We ran r2SCAN on the (110) face of NbTlO3 (No. 1) and found that its surface energy σ is 0.61 J m⁻².